Computed values

the aqueous cleavage of the Si-N bond of Si(OH)-NH at a corner of the cage Si4(NH)6, whose other corners bear H (a cluster model of silicon nitride) by water (helped by H3PO4), 3 further explicit waters, etchant at 1 mol/L, an alternative to the lowest path found, associative path; ωB97M-V/C-PCM//B3LYP-D4 (remark: this method missed its lab check; ωB97M-V's Si-N barriers are far below those from measured etch rates); largest free energy barrier at 25 °C measured from the reactants or any preceding minimum 29.9 kJ/mol
OH⁻-mediated Si–N bond breaking in the Si(NH2)(OH)2-N(SiH3)2 cluster model of silicon nitride in water, 3 additional explicit water molecules, 1 M etchant, associative mechanism; ωB97M-V/C-PCM//B3LYP-D4 (remark: this method missed its lab check; ωB97M-V's Si-N barriers are far below those from measured etch rates); largest free energy barrier at 25 °C measured from the reactants or any preceding minimum 52.0 kJ/mol; log10 of the pseudo-first-order Eyring rate constant per bond in s⁻¹ at 25 °C and 1 mol/L etchant 3.7
the aqueous cleavage of the Hf-N bond of Hf(OH)3-NHHf(OH)3 (a cluster model of the oxidised surface of a nitride of Hf) by F⁻, 3 further explicit waters, etchant at 1 mol/L, a path on which the metal first binds the new group; ωB97M-V/C-PCM//B3LYP-D4 (remark: this method missed its lab check; the metal has fewer neighbors than in many solids, so may react far more easily than its film; the metal may hold too few waters; ωB97M-V's barriers on metals are below measured ones; forms with a further bridge, which can be much lower, were left out); largest free energy barrier at 25 °C measured from the reactants or any preceding minimum 97.7 kJ/mol; log10 of the pseudo-first-order Eyring rate constant per bond in s⁻¹ at 25 °C and 1 mol/L etchant -4.3
NH3-mediated Si–O bond hydrolysis in Si(OH)3–OSi(OH)3 (SiO2 cluster model) in water, 3 additional explicit water molecules, 1 M etchant, associative mechanism; PBE0-D3(BJ)/SMD//B3LYP-D4 (remark: this method missed its lab check); largest free energy barrier at 25 °C measured from the reactants or any preceding minimum 61.0 kJ/mol; log10 of the pseudo-first-order Eyring rate constant per bond in s⁻¹ at 25 °C and 1 mol/L etchant 2.1
breaking of the Ge-Si bond in a cluster model of SiGe, GeH3-SiH3, on reaction with F⁻ in the aqueous phase, 1 M etchant, +3 explicit H2O, direct reaction, no adduct formed; r²SCAN-D4/SMD//B3LYP-D4 (remark: this method missed its lab check; ωB97M-V's barriers for Ge and SiGe are far above those from measured etch rates); largest free energy barrier at 25 °C measured from the reactants or any preceding minimum 164.2 kJ/mol; log10 of the pseudo-first-order Eyring rate constant per bond in s⁻¹ at 25 °C and 1 mol/L etchant -16.0
H3O⁺-assisted cleavage of the Si–O bond by HF in water for the Si(OSiH3)F2-OSiH3 cluster model of SiO2, 3 more waters included explicitly, 1 mol dm⁻³ etchant with its components already associated, proceeds associatively; PBE0-D3(BJ)/SMD//B3LYP-D4 (remark: this method missed its lab check); largest free energy barrier at 25 °C measured from the reactants or any preceding minimum 55.6 kJ/mol; decadic logarithm of the Eyring–Polanyi rate per bond in s⁻¹ at 25 °C with the pre-formed etchant complex at 1 mol dm⁻³ 3.1
acid hydrolysis of the B–F bond in [B(OH)2F–F]⁻ by H3O⁺ in aqueous solution, reactants plus 3 explicit H2O, etchant conc. 1 M, dissociative mechanism; DLPNO-CCSD(T)/CBS//B3LYP-D4 plus ωB97M-V/SMD solvation (remark: this method missed its lab check); largest free energy barrier at 25 °C measured from the reactants or any preceding minimum 53.0 kJ/mol; log10 of the pseudo-first-order Eyring rate constant per bond in s⁻¹ at 25 °C and 1 mol/L etchant 3.5
splitting of Si(OSiH3)2(CH3)–OSiH3 (a cluster mimicking low-k organosilica) at the Si–O bond by HF and H3O⁺ acting together in water, microsolvated by 3 additional H2O, c(preassociated etchant) = 1 mol/L, direct path without an adduct; LC-ωPBE-D3(BJ)/SMD//B3LYP-D4 (remark: this method missed its lab check); largest free energy barrier at 25 °C measured from the reactants or any preceding minimum 87.0 kJ/mol; decadic logarithm of the Eyring–Polanyi rate per bond in s⁻¹ at 25 °C with the pre-formed etchant complex at 1 mol dm⁻³ -2.4
the aqueous cleavage of the Si-N bond of SiH(OH)2-NHSiH3 (a cluster model of silicon nitride) by water, 3 further explicit waters, in pure water, an alternative to the lowest path found, associative path; r²SCAN-D4/SMD//B3LYP-D4 (remark: this method missed its lab check; ωB97M-V's Si-N barriers are far below those from measured etch rates); largest free energy barrier at 25 °C measured from the reactants or any preceding minimum 70.5 kJ/mol
the aqueous cleavage of the Si-O bond of Si(OH)2F-OSi(OH)3 (a cluster model of SiO2) by H2O2 (keeping its O-O bond), 3 further explicit waters, etchant at 1 mol/L, associative path; ωB97M-V/C-PCM//B3LYP-D4 (remark: this method missed its lab check); largest free energy barrier at 25 °C measured from the reactants or any preceding minimum 73.6 kJ/mol; log10 of the pseudo-first-order Eyring rate constant per bond in s⁻¹ at 25 °C and 1 mol/L etchant -0.1
SiH2(OH)-Si(SiH3)(GeH3)2/F⁻ etch reaction (SiGe cluster model, Si-Si bond breaking, aqueous), 3 additional explicit water molecules, 1 M etchant, associative mechanism; ωB97M-V/C-PCM//B3LYP-D4 (remark: this method missed its lab check); largest free energy barrier at 25 °C measured from the reactants or any preceding minimum 38.7 kJ/mol; log10 of the pseudo-first-order Eyring rate constant per bond in s⁻¹ at 25 °C and 1 mol/L etchant 6.0
the aqueous oxidation of the Si-Si bond of SiH2(SiH3)-SiH3 (a cluster model of silicon) by Br2, 3 further explicit waters, etchant at 1 mol/L, one-step oxidation; ωB97M-V/C-PCM//B3LYP-D4 (remark: this method missed its lab check; a lower path may exist); largest free energy barrier at 25 °C measured from the reactants or any preceding minimum 87.9 kJ/mol; log10 of the pseudo-first-order Eyring rate constant per bond in s⁻¹ at 25 °C and 1 mol/L etchant -2.6
the aqueous oxidation of the Si-Si bond of SiH2(OH)-SiH(SiH3)2 (a cluster model of silicon) by H2O2, 3 further explicit waters, etchant at 1 mol/L, multistep oxidation; PBE0-D3(BJ)/SMD//B3LYP-D4 (remark: this method missed its lab check); largest free energy barrier at 25 °C measured from the reactants or any preceding minimum 74.6 kJ/mol; log10 of the pseudo-first-order Eyring rate constant per bond in s⁻¹ at 25 °C and 1 mol/L etchant -0.3
Ge-H bond breaking on germanium with H2O as the attacking species (GeH(GeH3)2-H cluster, aq.), +4 explicit H2O, pure H2O, direct, no adduct; r²SCAN-D4/SMD//B3LYP-D4 (remark: this method missed its lab check; ωB97M-V's barriers for Ge and SiGe are far above those from measured etch rates); largest free energy barrier at 25 °C measured from the reactants or any preceding minimum 166.6 kJ/mol; log10 of the per-bond transition state theory rate in s⁻¹ at 25 °C in pure H2O -16.4
neutral hydrolysis of the Si–C bond of the SiC or SiCO model cluster SiF3-CH2SiH3 in water, pure water, 3 explicit water molecules added, via the associative pathway; DLPNO-CCSD(T)/CBS//B3LYP-D4 plus ωB97M-V/SMD solvation (remark: this method missed its lab check); largest free energy barrier at 25 °C measured from the reactants or any preceding minimum 164.6 kJ/mol; log10 of the per-bond transition state theory rate in s⁻¹ at 25 °C in pure H2O -16.1
the aqueous cleavage of the Si-C bond of Si(OH)3-CH2NH2 (a cluster model of a low-k film, as made or after a plasma) by HF2⁻, 3 further explicit waters, etchant at 1 mol/L, associative path; PBE0-D3(BJ)/SMD//B3LYP-D4 (remark: this method missed its lab check; B3LYP-D4 and ωB97M-V disagree, so the saddle may be misplaced); largest free energy barrier at 25 °C measured from the reactants or any preceding minimum 114.3 kJ/mol; log10 of the pseudo-first-order Eyring rate constant per bond in s⁻¹ at 25 °C and 1 mol/L etchant -7.2
splitting of the Ge-Ge bond by HF under aqueous conditions in the GeHF2-GeH3 cluster representing germanium, 3 additional explicit water molecules, 1 M etchant, associative mechanism; ωB97M-V/SMD//B3LYP-D4 (remark: this method missed its lab check; the vibrations don't confirm a saddle; ωB97M-V's barriers for Ge and SiGe are far above those from measured etch rates); largest free energy barrier at 25 °C measured from the reactants or any preceding minimum 161.4 kJ/mol; log10 of the pseudo-first-order Eyring rate constant per bond in s⁻¹ at 25 °C and 1 mol/L etchant -15.5; common logarithm of the per-bond second-order rate constant k2 in L mol⁻¹ s⁻¹ (Eyring theory, 25 °C, infinite dilution) -15.5
HF2⁻-induced Si–Si bond breaking in SiH(OSiH3)2–SiH3 in water (cluster model for native silicon oxide), 3 additional explicit water molecules, 1 M etchant, associative mechanism; ωB97M-V/SMD//B3LYP-D4 (remark: this method missed its lab check; rough, as its top isn't a saddle); largest free energy barrier at 25 °C measured from the reactants or any preceding minimum 54.9 kJ/mol; log10 of the pseudo-first-order Eyring rate constant per bond in s⁻¹ at 25 °C and 1 mol/L etchant 3.2; common logarithm of the per-bond second-order rate constant k2 in L mol⁻¹ s⁻¹ (Eyring theory, 25 °C, infinite dilution) 3.2
the aqueous cleavage of the Si-H bond of Si(SiH3)(SnH3)(OH)-H (a cluster model of SiGeSn) by water, 3 further explicit waters, in pure water, direct path with no adduct; ωB97M-V/SMD//B3LYP-D4 (remark: this method missed its lab check); largest free energy barrier at 25 °C measured from the reactants or any preceding minimum 113.3 kJ/mol; log10 of the per-bond transition state theory rate in s⁻¹ at 25 °C in pure H2O -7.0
aqueous cleavage of the Si-O bond of Si(OH)3-OC2H5 (a cluster model of deposited SiO2) by F⁻, 3 additional explicit water molecules, 1 M etchant, associative mechanism; LC-ωPBE-D3(BJ)/SMD//B3LYP-D4 (remark: this method missed its lab check); largest free energy barrier at 25 °C measured from the reactants or any preceding minimum 82.8 kJ/mol; log10 of the pseudo-first-order Eyring rate constant per bond in s⁻¹ at 25 °C and 1 mol/L etchant -1.7
the aqueous oxidation of the Ga-Sb bond of GaCl2(H2O)-SbH2 (a cluster model of GaSb) by H2O2, 3 further explicit waters, etchant at 1 mol/L, multistep oxidation; ωB97M-V/SMD//B3LYP-D4 (remark: this method missed its lab check; B3LYP-D4 and ωB97M-V disagree, so the saddle may be misplaced; probably too high, as this functional overestimates saddles with a long O-O bond; the metal has fewer neighbors than in many solids, so may react far more easily than its film; the metal may hold too few waters; ωB97M-V's barriers on metals are below measured ones); largest free energy barrier at 25 °C measured from the reactants or any preceding minimum 111.2 kJ/mol; log10 of the pseudo-first-order Eyring rate constant per bond in s⁻¹ at 25 °C and 1 mol/L etchant -6.7
the aqueous cleavage of the In-O bond of In(OH)2(H2O)-OSn(OH)3 (a cluster model of an oxide of In, Ga, Zn or Sn, such as IGZO or ITO) by F⁻, 3 further explicit waters, etchant at 1 mol/L, a path on which the metal first binds the new group; LC-ωPBE-D3(BJ)/SMD//B3LYP-D4 (remark: this method missed its lab check; the metal has fewer neighbors than in many solids, so may react far more easily than its film; the metal may hold too few waters; ωB97M-V's barriers on metals are below measured ones; forms with a further bridge, which can be much lower, were left out); largest free energy barrier at 25 °C measured from the reactants or any preceding minimum 32.6 kJ/mol; log10 of the pseudo-first-order Eyring rate constant per bond in s⁻¹ at 25 °C and 1 mol/L etchant 7.1
Si-Si bond breaking in Si(GeH3)(SiH3)(OH)-SiH3 (cluster model of SiGe, etchant: HF, solvent: water), 3 additional explicit water molecules, 1 M etchant, associative mechanism; PBE0-D3(BJ)/SMD//B3LYP-D4 (remark: this method missed its lab check); largest free energy barrier at 25 °C measured from the reactants or any preceding minimum 94.7 kJ/mol; log10 of the pseudo-first-order Eyring rate constant per bond in s⁻¹ at 25 °C and 1 mol/L etchant -3.8
Si–O bond scission in Si(CH3)(OH)2-OSi(OH)3, a molecular model of low-k organosilicate glass, via acidic hydrolysis with H3O⁺ in water, plus 3 explicit H2O, etchant conc. 1 M, proceeding directly with no adduct on a path other than the lowest found; LC-ωPBE-D3(BJ)/SMD//B3LYP-D4 (remark: this method missed its lab check; probably too high, as the hydronium must stay beside the bond); largest free energy barrier at 25 °C measured from the reactants or any preceding minimum 99.2 kJ/mol
the aqueous cleavage of the Si-H bond of Si(SiH3)3-H (a cluster model of silicon) by H2F3⁻, 3 further explicit waters, etchant at 1 mol/L, associative path; r²SCAN-D4/SMD//B3LYP-D4 (remark: this method missed its lab check); largest free energy barrier at 25 °C measured from the reactants or any preceding minimum 73.3 kJ/mol; log10 of the pseudo-first-order Eyring rate constant per bond in s⁻¹ at 25 °C and 1 mol/L etchant 0.0
HF2⁻-induced Si–O scission of Si(OSiH3)2(NH2)-OSiH3 (SiON cluster model) in water, explicit solvation by 3 further H2O, 1 mol dm⁻³ etchant, associative mechanism as an alternative to the lowest route found; PBE0-D3(BJ)/SMD//B3LYP-D4 (remark: this method missed its lab check); largest free energy barrier at 25 °C measured from the reactants or any preceding minimum 69.1 kJ/mol
aqueous Si–F bond breaking by H2O with H3PO4 as promoter in Si(SiH3)3–F (cluster model for Si following halogen-based etching), 1 M etchant, +3 explicit H2O, direct reaction, no adduct formed; PBE0-D3(BJ)/SMD//B3LYP-D4 (remark: this method missed its lab check); largest free energy barrier at 25 °C measured from the reactants or any preceding minimum 73.9 kJ/mol; log10 of the pseudo-first-order Eyring rate constant per bond in s⁻¹ at 25 °C and 1 mol/L etchant -0.2
Ge–O bond rupture in GeH3-OH on reaction with HCl in aqueous medium, extra explicit H2O: 3, etchant: 1 M and preassociated, path: direct, adduct-free, not the lowest found; LC-ωPBE-D3(BJ)/SMD//B3LYP-D4 (remark: this method missed its lab check); largest free energy barrier at 25 °C measured from the reactants or any preceding minimum 44.0 kJ/mol
Si-Si bond oxidation by H2O2 in water (silicon cluster model Si(SiH3)2(OH)-SiH3), 6 additional explicit water molecules, 1 M etchant, stepwise oxidation, alternative to the lowest pathway found; ωB97M-V/C-PCM//B3LYP-D4 (remark: this method missed its lab check); largest free energy barrier at 25 °C measured from the reactants or any preceding minimum 98.6 kJ/mol
aqueous OH⁻ etch step that breaks the Al-N bond of [Al(OH)3-NH2]⁻ (model cluster for AlN in caustic solution), microsolvated by 3 additional H2O, c(etchant) = 1 mol/L, bond hydrolysis; r²SCAN-D4/SMD//B3LYP-D4 (remark: this method missed its lab check; continuum solvation is poor at so high a charge; the metal has fewer neighbors than in many solids, so may react far more easily than its film; the metal may hold too few waters; ωB97M-V's barriers on metals are below measured ones); largest free energy barrier at 25 °C measured from the reactants or any preceding minimum 7.9 kJ/mol; log10 of the pseudo-first-order Eyring rate constant per bond in s⁻¹ at 25 °C and 1 mol/L etchant 11.4
Si-Si bond oxidation by H2O2 in water (silicon cluster model Si(SiH3)2F-SiH3), stepwise oxidative pathway, 1 M etchant, 3 added explicit waters; LC-ωPBE-D3(BJ)/SMD//B3LYP-D4 (remark: this method missed its lab check); largest free energy barrier at 25 °C measured from the reactants or any preceding minimum 87.3 kJ/mol; log10 of the pseudo-first-order Eyring rate constant per bond in s⁻¹ at 25 °C and 1 mol/L etchant -2.5
OH⁻-induced Si–C bond scission in Si(OH)3–CH3 (low-k OSG cluster model) in aqueous solution, 3 additional explicit water molecules, 1 M etchant, associative mechanism; PBE0-D3(BJ)/SMD//B3LYP-D4 (remark: this method missed its lab check); largest free energy barrier at 25 °C measured from the reactants or any preceding minimum 127.6 kJ/mol; log10 of the pseudo-first-order Eyring rate constant per bond in s⁻¹ at 25 °C and 1 mol/L etchant -9.6